Simulation summary

CaSnO2H2Br2 (P3m1) by HSE06 → calculated least direct gap 4.20 eV, calculated band gap with spin-orbit coupling 3.15 eV, calculated least direct gap with spin-orbit coupling 4.02 eV
Li8SbS6 (R-3) by r2SCAN → calculated least direct gap 0.34 eV, calculated band gap with spin-orbit coupling 0.18 eV
P3TeO9 (Cc) by r2SCAN → calculated least direct gap 2.98 eV, calculated band gap with spin-orbit coupling 1.32 eV
MgTiF5 (C2/c) by HSE06 → calculated least direct gap 3.61 eV
AgLiCl4 (C2/c) by HSE06 → calculated least direct gap 1.79 eV, calculated band gap with spin-orbit coupling 1.66 eV
Ce2SiBr2 (R-3m) by HSE06 → calculated least direct gap 0.78 eV
Ca2NaCl5 (Cmcm) by HSE06 → calculated least direct gap 6.63 eV, calculated band gap with spin-orbit coupling 6.62 eV
Ag2SrTeO6 (P2_1/c) by HSE06 → calculated least direct gap 1.74 eV, calculated band gap with spin-orbit coupling 1.66 eV
CaWP2O8 (C2/m) by HSE06 → calculated least direct gap 1.87 eV
TcRb2ClF5 (I4mm) by HSE06 → calculated least direct gap 4.25 eV
PaP2S6 (P4_2/m) by HSE06 → calculated least direct gap 2.34 eV
AgLa2RbS4 (Cmcm) by HSE06 → calculated least direct gap 2.46 eV, calculated band gap with spin-orbit coupling 2.37 eV
AuFeI4 (I-4) by HSE06 → calculated least direct gap 1.83 eV, calculated band gap with spin-orbit coupling 1.54 eV
CuZn(SO4)2 (P21/c) by HSE06 → calculated least direct gap 3.92 eV
PuSrTl2Se4 (P2/m) by HSE06 → calculated least direct gap 0.60 eV
In3PbK3Br8 (R-3m) by HSE06 → calculated least direct gap 3.43 eV, calculated band gap with spin-orbit coupling 3.08 eV, calculated least direct gap with spin-orbit coupling 3.18 eV